Simulation summary

Formula; System; Theory; Hirshfeld spin population on the dimethylamine ligand
gaseous ZrCl4(NHMe2)⁻; doublet, anion of: tetrachloro(dimethylamine)zirconium; ωB97X-D3(BJ); 0.05